| Compound | Symmetry | Case | Functional | Remark | Result |
|---|---|---|---|---|---|
| Si vacancy near the interface of a SiO₂ layer on 4H-SiC(11̄00) | - | 4-fold C-coordinated site in 4H-SiC, 1.9 Å away from interface 1 | HSE06 | one site in one model; the defect moves or rebonds away from this site; its rebonding leaves an atom further out short of a bond; this method missed its lab check | +2/+1 trap level above the valence band edge of 4H-SiC 1.08 eV; thermodynamic charge-transition level ε(+2/+1) below the conduction-band minimum of 4H-SiC 2.05 eV; E(+2/+1) − E_V, with E_V of amorphous SiO₂ 3.24 eV; trap depth below the conduction band of amorphous SiO₂, +2/+1 transition 4.24 eV |
| Si | - | complex of selenium at a substitutional site and tin at a substitutional site, spin state with total moment 0 μB for defect charge +2 and 1 μB for defect charge +1 | HSE06 | - | (2+/+) thermodynamic transition level above the valence band edge 0.60 eV; (2+/+) thermodynamic transition level below the conduction band edge 0.54 eV |
| Al(N(CH₃)₂)(Cp)_ads → Al(Cp)_ads + N(CH₃)₂_ads on RuAl(110) (Al/Ru termination, Cp = cyclopentadienyl) | - | - | optB88-vdW//rev-vdW-DF2 | the same calculation in rev-vdW-DF2 missed its lab check; an adsorbate's ring lies on the surface, and has nearly left its metal; the saddle has no imaginary mode on a rigid slab; a much lower path may exist | transition-state energy relative to the adsorbed reactant 1.11 eV |
| single iron adatom on a bare MgO(100) surface | - | - | rev-vdW-DF2 | the same calculation in r2SCAN+rVV10 missed its lab check on barriers | hopping barrier along the easiest diffusion direction 0.724 eV |
| amorphous mixed oxide of indium, gallium and zinc in the atomic proportions 3:1:2 | - | In atom (bonded to 6 O; to 5 O without the defect; 2.98 Å from the defect) at an O vacancy (charge +2; the missing O was bonded to 2 In and 1 Zn; nearest metals Zn at 2.2 Å, In at 2.3 Å, In at 2.4 Å, Zn at 2.7 Å and In at 3.0 Å) | LAK on r2SCAN geometries | such values missed their lab check, which had only other elements; a learned potential made the glass; includes a lasting rearrangement of the glass | QCC C_Q for In-115 109 MHz |
| shorted MIM capacitor with Pt(110) electrodes and a tetragonal (P42/nmc) HfO₂(100) dielectric | - | thickness 8 cation planes, lattice fixed to that of the polar phase, pseudocubic notation, in-plane fourfold axis along the long axis of the polar phase, fcc Pt electrodes matched to the film, abrupt single-domain | r2SCAN+rVV10 | not checked against measurements; the electrode is strained by up to 6.2%; the film didn't stay uniform, so its phase and any polarization are only the starting ones; an electrode reconstructed; an electrode reconstructed in the reference capacitor | total energy referenced to the corresponding polar-phase capacitor 70 meV per formula unit |
| Ge | - | complex of bismuth at a substitutional site and phosphorus at a substitutional site, at the measured lattice, charge +1, spin 1/2, about Cs symmetry, nucleus: Ge with 3 Ge at 2.42 to 2.44 Å and 1 Bi at 2.70 Å, 4.52 Å from the atom with the most spin, mean of 2 alike | HSE06 | this charge is never the stable one; the isotropic part lacks core polarization | isotropic ⁷³Ge hyperfine constant -16.9 MHz; ⁷³Ge axial hyperfine parameter b (defined by A∥ = a + 2b) -4.56 MHz |
| TiC | Fm-3m | Sn on C's site | optB86b-vdW on r2SCAN geometries | not checked against measurements | solution energy of Sn relative to bulk Sn and diamond 6.51 eV |
| the reaction N2H4* → 2 NH2* on Ru(10-15) precovered with 1.2 chd per nm² | - | 1.69 nm² cell, chd: 1,3-cyclohexadiene | rev-vdW-DF2 | not checked against measurements | ΔE of reaction with adsorbates at infinite separation -2.50 eV |
| cubic BAs | F4̄3m, no. 216 | complex of a boron monovacancy and a hydrogen interstitial defect, charge -2, nearly C3v symmetry, atom: the defect's H, with 1 As as neighbours | r²SCAN | the structure may be metastable in r2SCAN; may depend on the cell's size and k-points | largest wavenumber from the one-atom partial Hessian (rest of the lattice frozen) 2005 cm⁻¹; middle principal Einstein frequency of the atom with the rest of the lattice held fixed 267 cm⁻¹ |
| amorphous In-Ga-O with In:Ga = 1:2 | - | O atom (bonded to 2 In and 1 Ga; 2.62 Å from the defect) at an O vacancy holding one H (charge +1; as H on metal; the missing O was bonded to 1 In and 2 Ga; nearest metals Ga at 1.9 Å, In at 2.3 Å, Ga at 2.5 Å, Ga at 2.8 Å and Ga at 3.5 Å) | HSE06 on r2SCAN geometries | such values missed their lab check; a learned potential made the glass | ¹⁷O quadrupole coupling constant (C_Q) 4.84 MHz |
| surface-hydroxylated m-HfO₂(1̄11) (2.3 OH_t and 2.3 OH_br per nm²) | - | surface O atom (bonded to Hf, and to V of the adsorbate; 0.1 Å above the adsorbate-free surface's top heavy atom) beside the adsorbed product of the step O-H* + VOCl3 → O-VOCl2* + HCl, adsorbate coverage of 0.76 per nm² | PBEsol ΔSCF on r2SCAN+rVV10 geometries | its lab check passed, but had no case like this; the product may have lower forms | O 1s binding energy (referenced to the vacuum level of the adsorbate-free surface, calibrated to one measured line) 535.92 eV; XPS chemical shift of O 1s from the substrate component 0.57 eV |
| NbAl₃ | I4/mmm, no. 139 | D0_22, constant P = 8 GPa, tension ∥ [100], other stress components relaxed, stress and strain relative to the hydrostatically compressed cell | r²SCAN | not checked against measurements; approximate; only a few wavevectors were tested | σ_true at first loss of stability (by phonon softening) 27.9 GPa; nominal tensile strain at the onset of instability 14.4 % |
| Mo₅Si₃ | I4/mcm, no. 140 | W₅Si₃-type, uniaxial tension along [110], other stress components relaxed | PBEsol | - | true stress at 1% tensile strain 3.64 GPa; true stress at 2.5% tensile strain 8.56 GPa; true stress at 5% tensile strain 15.3 GPa; true stress at 7.5% tensile strain 20.4 GPa; true stress at 10% tensile strain 24.1 GPa |
| alpha-quartz SiO₂ | P3₂21, no. 154 | complex of an aluminum atom occupying a silicon lattice site and a copper interstitial defect, charge 0, atom: Al with 4 O at 1.70 to 1.78 Å, part of the defect | HSE06 ΔSCF on r2SCAN geometries | such values missed their lab check, which had only other elements | Al 2p binding energy minus that of aluminum substituting for silicon in charge state -1 1.45 eV |
| Al3Hf | I4/mmm | free-standing 1.88 nm thick (101) film, D022 structure, 21 atomic layers, both faces Al-terminated and cut 0.90 Å above the next Al layer, 300 K, current along [010] | PBEsol + non-self-consistent spin-orbit coupling on rescaled r2SCAN geometries | not checked against measurements; partly reconstructed from the ideal cut | ballistic conductance per width G/W at -0.2 eV relative to the Fermi level 10.8 G₀/nm; ballistic conductance per width G/W at -0.1 eV relative to the Fermi level 10.3 G₀/nm; ballistic conductance per width G/W at +0.1 eV relative to the Fermi level 9.00 G₀/nm; ballistic conductance per width G/W at +0.2 eV relative to the Fermi level 8.54 G₀/nm |
| 3C-SiC | F-43m | P on Si's site next to interstitial H, 3C polytype, charge 0, C3v symmetry, local vibrational mode: the 2nd highest of 4 found about its light atoms | RPBE at r2SCAN's lattice | the defect has a further local mode, which wasn't calculated | harmonic frequency ω 1373 cm⁻¹ |
| elementary step NH₃(ads) + Cl(ads) → NH₂(ads) + HCl(ads) on D023-ZrAl₃(110) (Al termination) | - | - | optB88-vdW//rev-vdW-DF2 | not checked against measurements | ΔE of reaction with adsorbates at infinite separation 0.96 eV |
| monolayer of TiOBr₂ isostructural with NbOI₂ | - | lowest form kept from a search in a 1×2 cell, on the polar form's lattice, space group Pmma | r2SCAN+rVV10 | not checked against measurements; only roughly relaxed, and may have returned to the polar or another known form | energy difference ΔE (this structure minus the polar one) 0.0 meV per 8-atom cell; magnitude of the dipole potential step across it 0.00 V; separation of the two outermost atomic planes 3.64 Å |
| polar Pca2₁ Hf₀.₅Zr₀.₅O₂ containing Gd on 6.25% of cation sites together with compensating O-site vacancies on 1.56% of O sites | - | (001) epitaxial film, biaxial strain of +2%, alloy modelled by one Hf₁₅Zr₁₅Gd₂O₆₃ SQS, spatially uniform switching via a tetragonal structure | HSE06 on r2SCAN+rVV10 geometries | the tetragonal structure is no minimum here, so the path may pass by others; 4f levels left out | computed band gap (at the transition state) 5.26 eV |
| Si–N bond cleavage in SiF₃-N(CH₃)SiH₃ (a cluster model of SiCN) by OH⁻ in aqueous solution | - | extra explicit waters: 3, etchant: 1 M, mechanism: associative | r2SCAN-D4/SMD//B3LYP-D4 | this method missed its lab check; ωB97M-V's Si-N barriers are far below those from measured etch rates | Gibbs energy of activation at 25 °C taken as the largest increase from the reactants or any preceding minimum 35.4 kJ mol⁻¹; log10 of the per-bond transition state theory rate in s⁻¹ at 25 °C in 1 M etchant 6.6 |
| amorphous mixed oxide of indium, gallium and zinc in the atomic proportions 5:1:6 | - | In atom (bonded to 6 O; 3.57 Å from the defect) at an O vacancy holding one H (charge +1; as H on metal; the missing O was bonded to 3 In and 1 Zn; nearest metals Zn at 2.0 Å, In at 2.3 Å, In at 2.4 Å, In at 2.8 Å and In at 2.8 Å) | r²SCAN | such values missed their lab check, which had only other elements; a learned potential made the glass | QCC C_Q for In-115 218 MHz; η (EFG) 0.14 |
| gas-phase dissociative electron attachment e⁻ + Ta(NEt)Cl3 → TaCl3⁻ + NEt | - | - | CCSD(T)//ωB97X-D3(BJ) | not checked against measurements; a ground state's spin is unsure | thermodynamic threshold energy at 0 K 5.00 eV |
| β-ZrF4(100) with one added ZrF4 unit | - | reaction Zr(CF3COO)2* + F* + CF3COOH(g) → Zr(CF3COO)3* + HF(g) at the added Zr atom (originally bonded to 6 F), 1.54 nm² cell | r2SCAN+rVV10 | not checked against measurements | reaction energy ΔE for taking up the ligand -0.03 eV |
| corundum (Al₂O₃) | - | complex of a gallium atom occupying an aluminum lattice site and a lanthanum atom occupying an aluminum lattice site, charge +2, spin 1, about C1 symmetry, nucleus: O with 4 Al at 1.87 to 2.24 Å and 1 O at 2.11 Å, 7.3 Å from the atom with the most spin | PBEsol on HSE06 geometries | - | isotropic hyperfine parameter a for ¹⁷O -15.8 MHz; axial component of the ¹⁷O hyperfine tensor, (A∥ − A_iso)/2 -33.9 MHz; nuclear quadrupole coupling constant of ¹⁷O -6.16 MHz; N↑ − N↓ in the atom's Voronoi cell 0.422 electrons |
| reaction Ir(acac)3(g) + 9 O3(g) → Ir(s) + 15 CO(g) + 21/2 H2(g) + 9 O2(g) | - | acac: acetylacetonate | ωB97M-V with measured sublimation enthalpies | this method missed its lab check | ΔH_rxn(298 K) -22.20 eV |
| unmodified NiAl (110) surface | - | ordered monolayer of the amine C18H39N (R-NH2 → RNH2*, R = octadecyl), molecular coverage 4.33 nm⁻², 1 per periodic cell | rev-vdW-DF2 | not checked against measurements | energy of reaction per attached molecule starting from the unfunctionalised substrate and the gas (negative if downhill) -2.24 eV; SAM formation energy per area vs the unfunctionalized surface and gas-phase precursor (favorable when negative) -9.7 eV/nm²; work function of the bare surface 4.97 eV |
| monolayer WSe2 | - | etch step O3(g) → O (on 1 Se) + O2 (near the surface, with no covalent bond to it) (O3 breaking its O-O bond), 1.51 nm² cell | RPBE//r2SCAN+rVV10 | not checked against measurements | ΔE_ads before reaction (negative if bound) 0.04 eV |
| amorphous Ga-Zn-O with Ga:Zn = 2:1 | - | Ga atom (with a share of the trapped electrons; neighbours O at 1.85, 1.86 and 1.93 Å; nearest metal Ga at 2.47 Å; 4.62 Å from the defect) at interstitial H (charge -1; as a hydroxyl; nearest metals Ga at 2.5 Å, Ga at 2.7 Å, Ga at 3.1 Å, Ga at 3.3 Å and Ga at 3.3 Å) | r²SCAN | such values missed their lab check; a learned potential made the glass; metals trap two of the electrons; includes a lasting rearrangement of the glass | ⁷¹Ga NMR quadrupolar coupling parameter C_Q 16.7 MHz; η (EFG) 0.44 |
| amorphous In-Ga oxide (In:Ga = 2:1) | - | O atom (bonded to 3 In at 2.06 to 2.28 Å), defect-free, quenched sample 3 | LAK on r2SCAN geometries | such values missed their lab check; a learned potential made the glass | ¹⁷O quadrupole coupling constant (C_Q) 5.98 MHz |
| amorphous Ta₂O₅ surface with OH at an areal density of 4.7 nm⁻² | - | C atom (in C6H16HfN2; bonded to 2 H, N and C; one of 2 alike) of the adsorbed product of the step O-H* + O-Hf(NEtMe)3* → (O)2Hf(NEtMe)2* + HNEtMe (earlier: Hf(NEtMe)4 binds at O-H and loses NEtMe as HNEtMe), adsorbate coverage of 0.79 per nm² | r2SCAN+rVV10 | one small patch, and a learned potential made the glass; the surface is metastable, as it has a lower form; the product may have lower forms | C-H bond distance 1.10 Å; C-N bond distance 1.45 Å; length of the C–C bond 1.52 Å; z − z(top heavy atom of the adsorbate-free surface) 1.6 Å |
| clean W(110) | - | band of the bend of CH bonded to two C and Ru (the 6th highest in wavenumber of 6 such; 3 modes per cell) at the reacting site after the step RuCp2 → Ru(C5H5)* + C5H5*, 1.1 nm² per periodic cell | rev-vdW-DF2 | such values missed their lab check in r2SCAN+rVV10; the product may have lower forms | harmonic vibrational frequency (intensity-weighted average) 760 cm⁻¹ |